When the gas-phase electron-impact dissociative ionization Ir(CO)(PF3) + e⁻ → CO⁺ + Ir(PF3) + 2e⁻ is calculated with CCSD(T)//ωB97X-D3(BJ) (remark: not checked against measurements), the thermodynamic threshold energy at 0 K is 15.86 eV.

We ran PBE0-D3(BJ)//ωB97X-D3(BJ) on the gas-phase dissociative ionization e⁻ + Sc(NH2) → Sc + NH2⁺ + 2 e⁻ (remark: not checked against measurements) and found that its thermodynamic threshold energy at 0 K is 14.73 eV.